Crystal; Symmetry; Functional; Result
Ge1 Ru8; I4/mmm; SevenNet-l3i5 (machine-learned potential); "shear modulus (VRH average) 53.46 GPa; isotropic Young's modulus in the Voigt–Reuss–Hill (VRH) scheme 151.1 GPa; C11 328.8 GPa; C12 269.4 GPa; C13 263.9 GPa; C33 354.9 GPa"
Al1 Hg2 La1; Fm-3m; PET-MAD-S 1.6 (machine-learned potential); formation enthalpy -0.40 eV/atom